{"formula": "sigma-Ni2P2O7", "sg": "P21/c", "case": "(010) surface, 9.8 Å film", "xc": "r2SCAN+rVV10", "remark": "not the ground state", "maximum local spin moment [μ_B]": 1.727}